{"compound": "GeSi2C2Sn", "space_group": "P3m1", "system": "Al substituting for Si (site 2 of 4), 1 in 12", "method": "DFT-r2SCAN", "substitution energy [eV]": 0.05}
{"compound": "SiGe", "space_group": "Imm2", "system": "In atom occupying a Si lattice site (site 1 of 3), substitution level 1/15", "method": "DFT-PBE", "remark": "doubtful: it includes the strain energy of another functional's geometry", "substitution energy [eV]": 1.01}
{"compound": "HfTiSi4", "space_group": "F222", "system": "Mg atom occupying a Ti lattice site, substitution level 1/6", "method": "PET-OMat-S (machine-learned potential)", "substitution energy [eV]": 2.45}
{"compound": "Cs4Au7Sn2", "space_group": "R-3m", "system": "Al atom occupying a Sn lattice site, substitution level 1/4", "method": "DFT-r2SCAN", "substitution energy [eV]": -0.05}
{"compound": "In6PAs3Sb2", "space_group": "P3m1", "system": "Sn atom occupying an In lattice site (site 1 of 6), substitution level 1/18", "method": "PET-OMat-S (machine-learned potential)", "substitution energy [eV]": 0.27}
{"compound": "ThGa2", "space_group": "I41/amd", "system": "In substituting for Ga, under +1.6% of biaxial strain in the (001) plane, 1 in 20", "method": "PET-OMat-S (machine-learned potential)", "substitution energy [eV]": 0.81}
{"compound": "KAlTe2", "space_group": "I4/mcm", "system": "Si atom occupying an Al lattice site, 1-in-8 doping, with -2% equibiaxial strain parallel to (001)", "method": "AM05", "remark": "doubtful: it includes the strain energy of another functional's geometry", "substitution energy [eV]": 1.79}
{"compound": "ZrAl3", "space_group": "C2/m", "system": "Ge substituting for Al (site 3 of 3), 1 in 24", "method": "DFT-r2SCAN", "substitution energy [eV]": 0.26}